First-principles data

- K2SnAs2 (space group C2/c, monoclinic): r2SCAN lattice constant a 10.03 Å, lattice constant b 13.52 Å, lattice constant c 6.926 Å
- Pd2TeSe3 (space group P21), sheet, 2 layers: HSEsol calculated band gap 1.2 eV